DFT results

the reaction SiH2OH* → SiHOH* + H* on Ru(0001) by optB88-vdW//rev-vdW-DF2 (remark: the same calculation in rev-vdW-DF2 missed its lab check; a bond is so stretched that an adsorbate may be little more than its pieces) -> activation barrier from the adsorbed reactant 0.00 eV
Al(CH3)2Cl(ads) → Al(CH3)2(ads) + Cl(ads) on Al-terminated Al3Ti(110) by rev-vdW-DF2 (remark: this method missed its lab check; only an estimate, as no saddle converged; the top lies below the separated reactants or products) -> energy of the transition state relative to the gas-phase reactant -1.10 eV
ZrO2 with the tetragonal P42/nmc structure, in-plane cell vectors of the polar phase's (011) plane scaled by +3% biaxial strain, own orientation of lowest energy by LDA (remark: not checked against measurements; the tetragonal cell is distorted, and is tetragonal only on average) -> computed band gap 3.7 eV
Al at the Σ5 (210)[001] symmetric tilt grain boundary of Cu (fcc), Cu-site substitution, solute areal density 1.17 nm⁻² by PBEsol + Landauer transport (remark: the same calculation in r2SCAN missed its lab check on pure metals' clean boundaries; may not be converged) -> specific resistance added to the clean boundary's -0.012 fΩ m², specific resistance 0.127 fΩ m², mean electron reflection probability 12.8 %, Landauer conductance per area 1.011 ×10¹⁵ S/m²
added Zn atom in a-MgAl2O4, q = +2, cell-to-cell mean by PBEsol on r2SCAN geometries (remark: not checked against measurements; a learned potential made the glass; a lower path may be missing) -> barrier to migrate 10 Å from its lowest site 2.01 eV
Pd4BaB (space group Pnma, #62), structure optimized with r2SCAN, axes chosen so that c > a > b by LAK + Boltzmann transport with a constant relaxation time (remark: the same calculation in r2SCAN missed its lab check on Hall coefficients for a constant mean free path; the mean Hall coefficient's sign depends on the scattering that is assumed; so anisotropic that a polycrystal's value can lie far from the mean) -> ordinary weak-field Hall coefficient at 295 K (negative if electron-like) (field along a) 12.0 ×10⁻¹⁰ m³/C, ordinary weak-field Hall coefficient at 295 K (negative if electron-like) (field along b) -5.00 ×10⁻¹⁰ m³/C, ordinary weak-field Hall coefficient at 295 K (negative if electron-like) (field along c) -8.02 ×10⁻¹⁰ m³/C, ordinary weak-field Hall coefficient at 295 K (negative if electron-like) (averaged over directions) -0.353 ×10⁻¹⁰ m³/C
InAs (F-43m) with Cd replacing 3.7% of the In atoms (6.6×10²⁰ cm⁻³), ordered neutral dopants, r2SCAN+rVV10 lattice parameters of the pristine host, spin-orbit coupling neglected by HSE06 on r2SCAN geometries (remark: this method missed its lab check) -> rise of the absorption edge 0.384 eV, optical effective mass of the holes 0.458 m_e, unscreened plasma energy 1.41 eV
otherwise Cl-terminated Si(001)-(2×1), reaction SiF4(g) → SiF3* + F* (dissociative adsorption) at the two atoms of one dimer (bare Si and bare Si), in-plane supercell area of 2.36 nm² by r2SCAN+rVV10 -> zero-point correction to the activation barrier (from the adsorbed state) 0.00 eV, zero-point correction to the transition-state energy (relative to the separated reactants) 0.01 eV, zero-point correction to the adsorption energy before reaction 0.01 eV, zero-point correction to the reaction energy (from the separated reactants to the product) 0.02 eV
Ta (space group Im-3m, #229), stretched equally in all directions within (111), thickness unconstrained by r²SCAN (remark: past the first instability in r2SCAN) -> strain normal to the plane (at 20% biaxial strain) -11.1 %, strain normal to the plane (at 22% biaxial strain) -11.5 %, strain normal to the plane (at 24% biaxial strain) -11.8 %, strain normal to the plane (at 26% biaxial strain) -12.1 %, strain normal to the plane (at 28% biaxial strain) -12.4 %, strain normal to the plane (at 30% biaxial strain) -12.7 %
gaseous NbMe3, name: trimethylniobium by ωB97X-D3(BJ) -> Hirshfeld charge on the Nb atom 0.65 e, least positive Hirshfeld charge on one methyl ligand -0.24 e, most positive Hirshfeld charge on one methyl ligand -0.20 e, Hirshfeld spin population on the Nb atom 1.85, lowest Hirshfeld spin population on one methyl ligand 0.03, highest Hirshfeld spin population on one methyl ligand 0.07
Pt(111) (clean surface), Mo atom (in MoO2; bonded to 2 O, and to 4 Pt of the surface) of the adsorbed product of the step MoO2Cl* → MoO2* + Cl* (earlier: MoO2Cl2 dissociates at its bond to Cl), adsorbate coverage of 0.94 per nm² by r2SCAN ΔSCF on r2SCAN+rVV10 geometries (remark: not checked against measurements; the program warned about the relaxation's electronic state; the product may have lower forms; less sure for a transition metal in a compound) -> core-level Mo 3d5/2 binding-energy shift (relative to Mo bonded to 2 O and 2 Cl in gaseous MoO2Cl2, after adding the adsorbate-free surface's work function) -4.46 eV, initial-state part of the Mo 3d5/2 shift (relative to Mo bonded to 2 O and 2 Cl in gaseous MoO2Cl2, after adding the adsorbate-free surface's work function) -1.09 eV, final-state (screening) part of the Mo 3d5/2 shift (relative to Mo bonded to 2 O and 2 Cl in gaseous MoO2Cl2, after adding the adsorbate-free surface's work function) -3.37 eV
hydrogen interstitial defect in a-In-Zn-O, In/Zn = 2/1, -1 charge state, OH with O bonded to In×3 (2.19/2.29/2.43 Å), d(H···O) = 1.66 Å to the next O by r²SCAN (remark: a learned potential made the glass; this method's wavenumbers just missed their lab check) -> harmonic O-H stretch wavenumber 3019 cm-1, O-H bond length 1.000 Å, Bader charge of H 0.61 e